When aqueous [MoOF4(H2O)] (distorted octahedral, singlet) is calculated with B3LYP-D4/C-PCM with no outer waters, the max. harmonic vib. freq. is 3815 1/cm.
We ran B3LYP-D4/C-PCM with no outer waters on the aqueous [TeF2(OH)2] complex (seesaw geometry, singlet state) and found that its max. harmonic vib. freq. is 3708 1/cm.
We ran B3LYP-D4/C-PCM with no outer waters on [TiO(C3H4O4)(H2O)4]²⁺ in aqueous solution (distorted octahedral, singlet, ligand bound by 1 carboxyl O, protonated at carboxyl O ×2; ligand, in any protonation state: malonate) and found that its max. harmonic vib. freq. is 3809 1/cm.
When aqueous [Cu(C2O4)(OH)]²⁻ (linear, singlet, ligand bound by 1 carboxyl O; ligand, in any protonation state: oxalate) is calculated with B3LYP-D4/C-PCM with no outer waters, the max. harmonic vib. freq. is 3796 1/cm.